Calculated properties

Within revPBE, PdAu in P4/nmm (remark: doubtful) is found to have a N(E) within ~0.2 eV of E_F of 0.814 states/eV per atom.
Within LDA, CoPd in R-3m is found to have a N(E) within ~0.2 eV of E_F of 1.197 states/eV per atom, a Fermi velocity averaged over the Fermi surface of 3.310 10⁵ m/s, a DOS spin polarization near E_F of -76.18 % and a maximum spin magnetic moment on a single atom of 1.872 μB. As measured, CoPd (phase not stated) has an ordered moment of 2 μB (for Co, neutron diffraction).
Within PBE+D3(BJ), a 2D form of NbWS2Se2 in Pm (2 layers) is found to have a N(E) within ~0.2 eV of E_F of 0.428 states/eV per atom.
The (10-10) surface of delta-AuSn (11.3 Å film) was studied in PBEsol, where its N(E) within ~0.2 eV of E_F equals 0.491 states/eV per atom.